Simulation summary

the rhombohedral Pt2Cu(0001) surface (R-3m, no. 166) (slab thickness = 13.2 Å) was studied in r2SCAN, where its work function φ equals 5.7 eV.
The (110) surface of Sc4RuPd3 (P4/mmm) (9.1 Å film) was studied in HISS, where its work function φ equals 3.8 eV.
Within r2SCAN+rVV10, the (10-10) surface of HCoO2 (R-3m) (4.1 Å film) is found to have a work function φ of 6.4 eV.
Within r2SCAN+SOC, the monoclinic Rh2CuAl8(010) surface (C2/m, no. 12) (slab thickness = 13.6 Å) is found to have a work function φ of 4.4 eV.
Within mBEEF, the (10-10) surface of Mg2HfPt3 (P-3m1) (11.8 Å film) is found to have a work function φ of 3.9 eV.
The (110) surface of VMo4Ir5 (P4/mmm) (7.7 Å film) was studied in HSE06, where its work function φ equals 4.7 eV.
the hexagonal perovskite rubidium cobalt trichloride(11-20) surface (P63/mmc, no. 194) (slab thickness = 13.8 Å) was studied in PBEsol, where its work function φ equals 5.1 eV.
the rhombohedral Sc2Pd3Sn2(11-20) surface (R3m, no. 160) (slab thickness = 4.5 Å) was studied in r2SCAN+SOC, where its work function φ equals 3.8 eV.
Within LDA, the (001) surface of Au4Ag3 (Immm) (10.0 Å film) is found to have a work function φ of 5.2 eV.
Within rev-vdW-DF2, the (100) surface of SrPtZn (P4/nmm) (4.3 Å film) (remark: doubtful) is found to have a work function φ of 2.9 eV.
Within PBEsol, the orthorhombic TaPt2(001) surface (Immm, no. 71) (slab thickness = 12.7 Å) is found to have a work function φ of 5.3 eV.
the B19 TiPd(100) surface (Pmma, no. 51) (slab thickness = 13.6 Å) was studied in PBEsol, where its work function φ equals 4.3 eV.
Within PBEsol, the monoclinic Ta3Nb2VC6(010) surface (C2/m, no. 12) (slab thickness = 4.7 Å) is found to have a work function φ of 4.2 eV.
the tetragonal Co2NiAl5(100) surface (I4mm, no. 107) (slab thickness = 7.9 Å) was studied in r2SCAN+rVV10, where its work function φ equals 4.6 eV.
the cubic Co3Al(110) surface (Fm-3m, no. 225) (slab thickness = 5.9 Å) was studied in r2SCAN, where its work function φ equals 4.9 eV.
A slab model of the (10-10) surface of Hf2Ni4ZnGa (~10 Å thick) was studied in HSE06, where its work function φ equals 3.7 eV.
Bi(S) (site 1 of 3) in a sheet of ZrSnTeS3 (site fraction 1/18) was studied in r2SCAN (remark: doubtful), where its work function φ equals 5.2 eV.
the tetragonal IrNi5Zn4(110) surface (P4/mmm, no. 123) (slab thickness = 7.4 Å) was studied in r2SCAN, where its work function φ equals 4.7 eV.
Within HSE06, the orthorhombic SrCaAuAl(010) surface (Amm2, no. 38) (slab thickness = 4.4 Å) is found to have a work function φ of 2.4 eV.
The (100) surface of PtIn5 (I4/mcm) (10.5 Å film) was studied in r2SCAN+SOC, where its work function φ equals 4.1 eV.
the monoclinic Mg6Pt5Ag(001) surface (P2/m, no. 10) (slab thickness = 13.7 Å) was studied in BLYP, where its work function φ equals 3.5 eV.
A slab model of the (100) surface of SrScP (thickness: approx. 10 Å, indexing: ordered cell, substitution: Sn for outermost Sc) was studied in HSE12s+SOC, where its work function φ equals 3.2 eV.
Within r2SCAN, a 2D form of monoclinic ZrTaSnSe6 (Cm, no. 8) (2-layer-thick film) (remark: doubtful) is found to have a work function φ of 5.4 eV.
Within HSE06, the (110) surface of B2 ScPt (Pm-3m) (13.8 Å film) is found to have a work function φ of 3.6 eV.
the orthorhombic PdAu2Al6(100) surface (Immm, no. 71) (slab thickness = 6.3 Å) was studied in r2SCAN, where its work function φ equals 4.7 eV.
the tetragonal LaIrSn3(100) surface (I4mm, no. 107) (slab thickness = 11.9 Å) was studied in rVV10, where its work function φ equals 4.1 eV.
the tetragonal Zr2Pt2GaBi(110) surface (I-42d, no. 122) (slab thickness = 4.5 Å) was studied in LDA, where its work function φ equals 4.1 eV.
the monoclinic Pt5P2(001) surface (C2/c, no. 15) (slab thickness = 3.7 Å) was studied in HSE06 (remark: doubtful), where its work function φ equals 5.0 eV.
Within r2SCAN, the orthorhombic PdAg2(001) surface (Pnma, no. 62) (slab thickness = 13.6 Å) is found to have a work function φ of 4.5 eV.
the tetragonal SrRhZn(100) surface (P4/nmm, no. 129) (slab thickness = 6.7 Å) was studied in AM05, where its work function φ equals 2.4 eV.
Within PBEsol, the tetragonal Mg5Ag4Zn(101) surface (P4/mmm, no. 123) (slab thickness = 9.8 Å) is found to have a work function φ of 3.8 eV.
Within PBEsol, the orthorhombic BaCd2(110) surface (Imma, no. 74) (slab thickness = 11.0 Å) is found to have a work function φ of 3.0 eV.